{"compound": "amorphous-phase InGaZnO₄", "system": "Zn atom (with a share of the trapped electrons; neighbours O at 2.02, 2.04 and 2.13 Å; nearest metal In at 2.61 Å; 1.7 Å from the defect) at an O vacancy holding one H (charge -1; as H on metal; the missing O was bonded to 3 In and 1 Zn; nearest metals Zn at 1.7 Å, In at 2.0 Å, In at 2.3 Å, In at 2.3 Å and Zn at 3.0 Å)", "method": "HSE06 ΔSCF on r2SCAN geometries", "remark": "not checked against measurements; a learned potential made the glass; it may ionize in a larger cell; metals trap two of the electrons, and in HSE06 such forms are almost never as stable as charge +1; without the cell's charged background, about 0.2 eV higher per unit of positive charge", "Zn 2p BE shift vs. mean Zn BE of the defect-free film [eV]": -0.21}
{"compound": "non-crystalline In–Ga–Zn oxide with [In]:[Ga]:[Zn] = 1:1:4", "system": "Zn atom (with a share of the trapped electrons; neighbours O at 1.98, 2.03 and 2.03 Å; nearest metal Zn at 2.52 Å; 1.76 Å from the defect) at an O vacancy (charge 0; the missing O was bonded to 4 Zn; nearest metals Zn at 1.5 Å, Zn at 1.8 Å, Zn at 1.9 Å, Zn at 3.2 Å and Zn at 3.3 Å)", "method": "LAK ΔSCF on r2SCAN geometries", "remark": "not checked against measurements; a learned potential made the glass", "Zn 2p BE shift vs. mean Zn BE of the defect-free film [eV]": -0.11}
{"compound": "amorphous indium zinc oxide with an atomic In:Zn ratio of 1:3", "system": "Zn atom (neighbours O at 1.91, 2.00, 2.07 and 2.41 Å; H at 1.65 Å; nearest metal Zn at 2.86 Å; 1.65 Å from the defect) at an O vacancy holding one H (charge -1; as H on metal; the missing O was bonded to 4 Zn; nearest metals Zn at 1.3 Å, Zn at 1.7 Å, Zn at 1.7 Å, Zn at 2.8 Å and In at 3.3 Å)", "method": "LAK ΔSCF on r2SCAN geometries", "remark": "not checked against measurements; a learned potential made the glass; it may ionize in a larger cell; metals trap two of the electrons, and in HSE06 such forms are almost never as stable as charge +1; includes a lasting rearrangement of the glass; without the cell's charged background, about 0.2 eV higher per unit of positive charge", "Zn 2p BE shift vs. mean Zn BE of the defect-free film [eV]": -0.30}